Calculated properties

1. gaseous Te(NH2)2, name: diamidotellurium: ωB97M-V//ωB97X-D3(BJ) Te(5p) character of the hole left by vertical ionisation 96 %, root-mean-square (RMS) radius of the orbital from which the electron is removed in vertical ionization 1.6 Å
2. rutile TiO2 with 2 Sr_Ti and 2 V_O per 8-f.u. cell, stress-free P1 cell, most stable atomic arrangement found, axes from the ideal rutile unit cell (a ≤ b): PBEsol (remark: the same calculation in r2SCAN+rVV10 missed its lab check; the rutile cell is probably only metastable; the rutile cell is partly reconstructed; functionals give different forms of the rutile cell; undoped rutile TiO2 comes out much too soft) soft-mode wavenumber along a 73 1/cm, soft-mode frequency (E ∥ b) 270 1/cm, soft phonon frequency for polarization along c 162 1/cm, fraction of the a-axis ionic permittivity due to the soft mode 0.13, fraction of the b-axis ionic permittivity due to the soft mode 0.13, fractional soft-mode contribution to ε_ion along c 0.13
3. indium zinc oxide (amorphous, 1 In per 1 Zn), O atom (bonded to 2 In and 2 Zn; 3.82 Å from the defect) at an O vacancy holding one H (charge +1; as H on metal; the missing O was bonded to 1 In and 3 Zn; nearest metals Zn at 1.7 Å, In at 2.2 Å, Zn at 2.4 Å, Zn at 2.5 Å and In at 3.3 Å): LAK on r2SCAN geometries (remark: such values missed their lab check; a learned potential made the glass) ¹⁷O quadrupole coupling constant (C_Q) 3.24 MHz
4. amorphous Si3N4 film surface with NH2 and NH site densities of 4.3 and 4.3 nm⁻², respectively, reaction N-H* + MoCl5 → N-MoCl4* + HCl at a full inhibitor layer of octylphosphonic acid (bound by OctPO3H2 + NH2* → PC8H18O3* + NH3; 4.3 per nm²), less one molecule per cell,, 1.16 nm² supercell, gas pressure 10 Pa: transition-state theory on r2SCAN+rVV10 (remark: not checked against measurements; a higher saddle may lie on the way; from a constrained structure, not a true saddle; its edge-sharing tetrahedra may be unusually reactive; one patch of a glass that a learned potential made; the reference layer relaxed to a lower form; the slab has a lower form; with estimated vibrations) lg(A/s⁻¹) for the forward reaction of the adsorbed reactant, T = 400 °C 10.7, log10(k/s⁻¹) from the adsorbed state at 400 °C -14.6
5. gas-phase dissociation InMe(CF3) → InMe + CF3: r2SCAN-D4//ωB97X-D3(BJ) (remark: not checked against measurements) bond dissociation energy at 0 K 1.19 eV
6. a-Ta2O5 (4.7 OH/nm²), reaction C5H7O2* + H* → Hacac at a full inhibitor layer of acetylacetone (enol) (bound by Hacac + OH* → C5H7O2* + H2O; 3.1 per nm²), simulation cell cross-section 1.27 nm²: rev-vdW-DF2//r2SCAN+rVV10 (remark: r2SCAN+rVV10 missed its lab check on layers' densities and losses; one patch of a glass that a learned potential made; other bonds change too; the gaseous product is hardly bound there; the slab has a lower form) ΔE_rxn (adsorbed products) 1.08 eV
7. bare Al(111) slab, C atom (in CF; bonded to F, and to 3 Al of the surface) of reacted CF2 (split into CF (on Al) and F (on Al)), surface concentration Γ = 0.91 nm⁻²: r2SCAN ΔSCF on r2SCAN+rVV10 geometries (remark: not checked against measurements; other products may be lower) ΔBE(C 1s) vs. C bonded to 2 F in gas-phase CF2, after adding the work function Φ of the adsorbate-free surface -10.55 eV, carbon 1s chemical shift (initial-state part, relative to carbon bonded to 2 F in CF2 vapour, after adding the work function of the surface without adsorbates) -4.22 eV, C 1s binding-energy shift due to final-state effects, relative to carbon bonded to 2 fluorine atoms in gaseous CF2, after adding the work function of the surface without adsorbates -6.33 eV
8. clean InP(110) surface after uptake of 10.9 F atoms/nm², removal of one surface atom as In(g), 1.47 nm^2 surface supercell: RPBE//r2SCAN+rVV10 (remark: not checked against measurements; a rebuilt layer, which a real surface needn't reach; an upper bound) energy required for removal at the least strongly held site found, any ligands being taken from the surface 3.87 eV